First-principles data

At the PBEsol level, Sr2Zn4Ga3Sn (space group P-4m2) (+1.2% biaxial strain in the (110) plane) shows a DOS within ~0.2 eV of EF of 0.347 states/eV per atom, a strain-induced change in total energy of 1.897 meV/atom and a ⟨σ∥⟩ (tension positive) of 1.216 GPa.
At the PBEsol level, WMnGaC (space group P-6m2) shows a DOS within ~0.2 eV of EF of 0.598 states/eV per atom, a spin polarization near EF of -16.64 % and a largest single-site spin moment (m_max) of 1.435 Bohr magnetons.
At the PBEsol level, Lu2Co3NiSi4 (space group C222) (remark: doubtful) shows a DOS within ~0.2 eV of EF of 0.634 states/eV per atom.
According to HSE06, vanadium hemicarbide (V2C) (space group P-3m1) has a DOS within ~0.2 eV of EF of 0.319 states/eV per atom.